Simulation summary

VRh in P4/mmm, vanadium-site cobalt (Co_V), 1/16 substitution by DFT-PBEsol → substitutional energy 0.35 eV
Ca3V2O8 in C2/m, vanadium-site tantalum (Ta_V), 1/8 substitution by r²SCAN+D3(BJ)-ATM (remark: doubtful: it includes the strain energy of another functional's geometry) → substitutional energy -0.61 eV
Pb4S2SeTe in Pmm2, Bi substituting for Te, 1 in 4 by PET-OMat-S (machine-learned potential) → substitutional energy 1.48 eV
V2Pd3 in I4/mmm, Ni substituting for Pd (next to 4 Pd and 8 V), 1 in 15 by MACE-MPA-0 (machine-learned potential) → substitutional energy 0.13 eV
HfWSi2C4 in P3m1, silicon-site gallium (GaSi) (site 1 of 2), 1/8 substitution by r²SCAN+SOC → substitutional energy 1.30 eV
CdSiP2 in I-42d, Ni substituting for Cd, 1 in 10 by hybrid DFT (HSE06) → substitutional energy 0.75 eV
TaMo3Se7Te in P1, selenium-site phosphorus (PSe) (site 1 of 7), 1/14 substitution by r²SCAN+D3(BJ) → substitutional energy 1.27 eV
A15 Mo3Si, molybdenum-site iridium (IrMo), 1/24 substitution by PET-MAD-S 1.6 (machine-learned potential) → substitutional energy 0.59 eV